DFT results

Calculations on calcium on the silicon site in 4H-silicon carbide (4H polytype, quasicubic silicon site, -2 charge state) with HSE (remark: from a small supercell, whose images affect the defect strongly) yield a nearest-neighbor Ca–C distance (3 C atoms) of 2.20 Å, a longitudinal force constant ΦL(Ca–C) for the 3 C atoms nearest to Ca of 10.6 eV/Å², a Ca–C distance (4th nearest C atom) of 2.24 Å and a bond-stretching force constant k between Ca and its 4th closest C atom of 9.2 eV/Å².